{"formula": "Ru7Rh2Pt", "sg": "P-6m2", "case": "Ag substituting for Ru (site 3 of 4), 4.76% Ag", "xc": "DFT (PBEsol)", "DOS within ~0.4 eV of E_F [states/eV per atom]": 1.007}
{"formula": "YPt2Ge2", "sg": "P4/nmm", "xc": "hybrid DFT (HSE06)", "DOS within ~0.4 eV of E_F [states/eV per atom]": 0.419}
{"formula": "Zr3TiN", "sg": "R-3m", "case": "iron atom occupying a titanium lattice site, site fraction 1/7", "xc": "DFT (PBEsol)", "DOS within ~0.4 eV of E_F [states/eV per atom]": 0.901, "spin polarization near the Fermi level [%]": -2.36, "total spin magnetic moment of the cell [μ_B]": 2.248, "largest on-site spin moment [μ_B]": 2.586}
{"formula": "MgZr3N", "sg": "Pmmm", "case": "neutral zirconium vacancy (site 2 of 2), 30 atoms per supercell", "xc": "HSEsol", "DOS within ~0.4 eV of E_F [states/eV per atom]": 0.487}
{"formula": "LaRhIn", "sg": "P31m", "xc": "DFT (PBEsol)", "DOS within ~0.4 eV of E_F [states/eV per atom]": 0.735}
{"formula": "TiTaB3", "sg": "Cmcm", "case": "neutral Ta vacancy, 50-atom cell", "xc": "HISS", "DOS within ~0.4 eV of E_F [states/eV per atom]": 0.164}
{"formula": "NbCo3Ni3Al", "sg": "Amm2", "case": "neutral Ni-on-Al antisite, 32-atom cell", "xc": "DFT (r2SCAN)", "DOS within ~0.4 eV of E_F [states/eV per atom]": 0.765, "spin polarization near the Fermi level [%]": -45.72, "total spin magnetic moment of the cell [μ_B]": 16.11, "largest on-site spin moment [μ_B]": 1.414}
{"formula": "CaPdIn5", "sg": "P4/mmm", "case": "magnesium atom occupying an indium lattice site (11-fold site), site fraction 1/20", "xc": "r2SCAN+SOC", "remark": "doubtful", "DOS within ~0.4 eV of E_F [states/eV per atom]": 0.310}
{"formula": "Mg4IrPtAl2", "sg": "P-6m2", "xc": "r2SCAN+SOC", "DOS within ~0.4 eV of E_F [states/eV per atom]": 0.410}
{"formula": "gamma-Nb4N3", "xc": "AM05", "DOS within ~0.4 eV of E_F [states/eV per atom]": 0.395}
{"formula": "Sr2Cu4GeAs3", "sg": "P-4m2", "case": "neutral interstitial arsenic, 30 atoms per supercell", "xc": "DFT (r2SCAN)", "DOS within ~0.4 eV of E_F [states/eV per atom]": 0.332}
{"formula": "ZrTaSe2Te2", "sg": "P-3m1", "case": "neutral interstitial tellurium, 24 atoms per supercell", "xc": "MS2", "DOS within ~0.4 eV of E_F [states/eV per atom]": 0.414}
{"formula": "AgCu4Sn", "sg": "F-43m", "case": "indium atom occupying a tin lattice site, site fraction 1/4", "xc": "DFT (r2SCAN)", "DOS within ~0.4 eV of E_F [states/eV per atom]": 0.356}
{"formula": "La4Ge2As", "sg": "I-42d", "case": "bismuth atom occupying an arsenic lattice site, site fraction 1/4", "xc": "r2SCAN+SOC", "DOS within ~0.4 eV of E_F [states/eV per atom]": 0.711}
{"formula": "CaRh2O6", "sg": "P-31m", "case": "neutral Rh vacancy, 27-atom cell", "xc": "DFT (PBEsol)", "remark": "doubtful", "DOS within ~0.4 eV of E_F [states/eV per atom]": 0.663, "spin polarization near the Fermi level [%]": 8.52, "total spin magnetic moment of the cell [μ_B]": 2.693, "largest on-site spin moment [μ_B]": 0.607}
{"formula": "D03 Cu3Al", "case": "lithium atom occupying a copper lattice site (next to 4 Al and 4 Cu), doped with 16.7% lithium", "xc": "DFT (PBEsol)", "DOS within ~0.4 eV of E_F [states/eV per atom]": 0.270}
{"formula": "scandium monogermanide", "sg": "Pnma", "case": "neutral interstitial germanium, 32 atoms per supercell", "xc": "DFT (r2SCAN)", "DOS within ~0.4 eV of E_F [states/eV per atom]": 0.468}
{"formula": "BaMn2As2O", "sg": "P4/mmm", "xc": "hybrid DFT (HSE06)", "DOS within ~0.4 eV of E_F [states/eV per atom]": 0.288, "largest on-site spin moment [μ_B]": 3.824}
{"formula": "Rh2Pd", "sg": "P-3m1", "case": "neutral palladium vacancy, 27 atoms per supercell", "xc": "DFT (PBEsol)", "DOS within ~0.4 eV of E_F [states/eV per atom]": 1.533}
{"formula": "MgGa3", "sg": "Pm-3m", "xc": "HSE12s", "remark": "doubtful", "DOS within ~0.4 eV of E_F [states/eV per atom]": 0.371}
{"formula": "VIr3", "sg": "Pm-3m", "xc": "r2SCAN-L", "DOS within ~0.4 eV of E_F [states/eV per atom]": 0.678}
{"formula": "Yb5Cu2Cd", "sg": "Fmmm", "xc": "DFT (r2SCAN)", "DOS within ~0.4 eV of E_F [states/eV per atom]": 0.548}
{"formula": "fcc cobalt", "case": "beryllium at a substitutional site, site fraction 1/27", "xc": "GAM", "DOS within ~0.4 eV of E_F [states/eV per atom]": 1.127, "spin polarization near the Fermi level [%]": -76.36, "total spin magnetic moment of the cell [μ_B]": 45.72, "largest on-site spin moment [μ_B]": 1.819}
{"formula": "MnNi3S4", "sg": "P-43m", "xc": "MS-PBEl", "DOS within ~0.4 eV of E_F [states/eV per atom]": 0.573}
{"formula": "Mg2NiAg", "sg": "P4/mmm", "case": "gold atom occupying a silver lattice site, site fraction 1/8", "xc": "DFT (PBEsol)", "DOS within ~0.4 eV of E_F [states/eV per atom]": 0.414}
{"formula": "Pd13B2", "sg": "P-1", "xc": "hybrid DFT (HSE06)", "DOS within ~0.4 eV of E_F [states/eV per atom]": 0.582}
{"formula": "Ni6BSi2", "sg": "P31m", "case": "neutral B-on-Ni antisite (12-fold site), 27-atom cell", "xc": "DFT (r2SCAN)", "DOS within ~0.4 eV of E_F [states/eV per atom]": 0.303}
{"formula": "Zr2Zn3In3", "sg": "Pmmm", "case": "Mo substituting for Zr, 1 in 8", "xc": "r2SCAN+SOC", "DOS within ~0.4 eV of E_F [states/eV per atom]": 0.278}
{"formula": "Co2AuSi4", "sg": "R-3m", "xc": "MS2", "DOS within ~0.4 eV of E_F [states/eV per atom]": 0.386}
{"formula": "Ir4AgRh2", "sg": "Amm2", "xc": "DFT (PBEsol)", "DOS within ~0.4 eV of E_F [states/eV per atom]": 1.151, "ΔH_mix relative to Ir4Rh3 (I4/mmm) and Ir4Ag3 (I4/mmm) [meV per atom]": 112.3}
{"formula": "Y2Pt3CuGe4", "sg": "C222", "case": "nickel atom occupying a platinum lattice site (4-fold site), site fraction 1/9", "xc": "DFT (r2SCAN)", "DOS within ~0.4 eV of E_F [states/eV per atom]": 0.405}
{"formula": "LaMn4Al8", "sg": "I4/mmm", "xc": "hybrid DFT (HSE06)", "remark": "not the ground state", "DOS within ~0.4 eV of E_F [states/eV per atom]": 0.349, "spin polarization near the Fermi level [%]": -32.56, "largest on-site spin moment [μ_B]": 3.639}